{"formula": "hydroxylated monoclinic ZrO2(-111), with 4.5 bridging OH per nm²", "case": "aniline adsorbed, 1.33 nm² cell, gas at 10 Pa", "xc": "transition-state theory on optB88-vdW//r2SCAN+rVV10", "remark": "not checked against measurements; includes a rearrangement of the surface", "lg θ_eq for molecular adsorption at 250 °C, with no reactions considered": 0.0}
{"formula": "the gas-phase protolysis MoOCl4 + HCOOH → MoO(HCOO)Cl3 + HCl", "xc": "ωB97X-D3(BJ)", "ΔS‡(298 K, 1 bar) relative to separated reactants on the singlet surface [J/(mol K)]": -148.9, "ΔZPVE from the separated reactants to the singlet TS [kJ/mol]": -7.4}
{"formula": "In(acac)3 adsorbed on hydroxylated β-Ga2O3(010), with 5.8 terminal OH and 5.8 bridging OH per nm²", "case": "coverage 0.49 per nm², intact", "xc": "RPBE-D3//r2SCAN+rVV10", "remark": "not checked against measurements; partly dissociated, with a bond stretched by over 18%", "adsorption energy (negative if bound) [eV]": -1.25}
{"formula": "the aqueous cleavage of the Si-O bond of Si(OH)2(O⁻)-OSiH3 (a cluster model of SiO2 in an alkali) by water", "case": "3 further explicit waters, in pure water, associative path", "xc": "LC-ωPBE-D3(BJ)/SMD//B3LYP-D4", "remark": "this method missed its lab check", "effective activation Gibbs energy at 25 °C (maximum rise above the lowest preceding minimum, reactants included) [kJ/mol]": 57.2, "decadic logarithm of the Eyring–Polanyi rate per bond in s⁻¹ at 25 °C in neat water": 2.8}